DFT results

* AsRhS [No. 198], (110) facet, 8.1 Å film: DFT-r2SCAN (remark: doubtful: the gap is so narrow that the bands may be crossed or inverted) calculated E<sub>gap</sub> 0.1 eV; vs lab value: bulk AsRhS (phase not stated): band gap 1.2 eV
* Al<sub>2</sub>IrMg<sub>4</sub>Pt [No. 187], zinc atom occupying a platinum lattice site, 1 in 4: HSE12 (remark: doubtful) density of states within about 0.4 eV of the Fermi energy 0.256 states/eV per atom
* AuSbSn [No. 216], neutral interstitial copper, 24-atom cell, from the pure elements: SCAN+rVV10 (remark: doubtful: it includes the strain energy of another functional's geometry) defect formation energy 1.0 eV
* HfTi3VN5 [Cm]: DFT-r2SCAN cell length a 10.01 Å, lattice constant b 3.035 Å, length of lattice vector c 7.433 Å
* CdHg2S3 [Cmc21], (100) surface, 18.6 Å film: DFT-PBEsol conduction band minimum below the vacuum level 5.0 eV
* sanmartinite (O<sub>4</sub>WZn), selenium atom occupying an oxygen lattice site (2-fold site), 1 in 16: DFT-r2SCAN calculated largest energy gap near the Fermi level 2.660 eV, calculated occupied-unoccupied gap 2.660 eV
* CaCu<sub>4</sub>Si<sub>3</sub> [No. 123], neutral vacancy on the calcium sublattice, 32-atom cell, from the pure elements: DFT-r2SCAN defect formation energy 3.9 eV
* Rh2O3(II)-type Ga<sub>2</sub>O<sub>3</sub>: TM (remark: doubtful: it includes the strain energy of another functional's geometry) ΔE<sub>f</sub> -1.9 eV/atom; vs lab value: Ga2O3 (β, monoclinic, C2/m): formation enthalpy -1089.1 kJ/mol
* Ir2Rh [I4/mmm], (100) surface, 6.7 Å film: DFT-PBEsol specific surface energy 3.2 J m⁻²
* InPd<sub>3</sub> [No. 221], arsenic atom occupying an indium lattice site, 1 in 8: AM05 density of states within about 0.4 eV of the Fermi energy 0.747 states/eV per atom
* MgSnZr<sub>6</sub> [No. 187]: DFT-HSE06 density of states within about 0.4 eV of the Fermi energy 0.610 states/eV per atom
* TaNb2Al [P4/mmm], (110) surface, 4.8 Å film: DFT-HSE06 E<sub>vac</sub> − E<sub>F</sub> 4.9 eV
* CaHf<sub>2</sub>O<sub>6</sub>Pb [No. 44]: GW (G₀W₀@r²SCAN) calculated largest energy gap near the Fermi level 4.303 eV, calculated occupied-unoccupied gap 4.303 eV
* IrRhZnAl [P-43m]: MACE-MPA-0 (machine-learned potential) B<sub>0</sub> 198 GPa
* C<sub>2</sub>HfTi, (100)-oriented film, about 10 Å thick ({110} on the underlying cubic axes), with Nb for the outermost Ti: DFT-PBEsol mean NN distance 2.127 Å, thickness d from the bottommost to the topmost atom 7.839 Å, substituent–host nearest-neighbor distance in the film 2.018 Å
* ScGeSbTe4 [Cm]: DFT-r2SCAN cell length a 13.76 Å, lattice constant b 5.989 Å, length of lattice vector c 12.11 Å
* Bi2STeI2, neutral Bi vacancy (next to 3 I, 2 S and 1 Te) in a sheet, 36-atom cell: BLYP (remark: doubtful) calculated largest energy gap near the Fermi level 0.830 eV
* Al<sub>2</sub>Ga<sub>6</sub>NP<sub>7</sub> [No. 6], neutral interstitial hydrogen, 32-atom cell: r²SCAN+D4 total magnetic moment per cell 1 μB, maximum local spin moment 0.117 μB
* Cu2GeS2Se [Imm2], Zn substituting for Cu, 1 in 10: DFT-HSE06 ΔE<sub>sub</sub> -0.1 eV
* GaAl5As3Sb3 [P3m1], S substituting for As (next to 1 Al and 3 Ga), 1 in 12: DFT (LDA) (remark: doubtful: it includes the strain energy of another functional's geometry) ΔE<sub>sub</sub> -0.1 eV
* IO<sub>2</sub>Ta [No. 63], atomically thin sheet, 2 layers: rev-vdW-DF2 conduction band minimum below the vacuum level 5.0 eV
* U2Ru2Sn [P4/mbm], (100) surface, 11.2 Å film: DFT-HSE06 E<sub>vac</sub> − E<sub>F</sub> 3.2 eV
* Ca2TeCl2 [P-3m1], Br substituting for Te, 1 in 6: DFT (LDA) calculated largest energy gap near the Fermi level 2.562 eV, calculated occupied-unoccupied gap 0.000 eV
* F<sub>6</sub>InRh [No. 148], manganese atom occupying a rhodium lattice site, 1 in 4: DFT-PBEsol ΔE<sub>sub</sub> -3.4 eV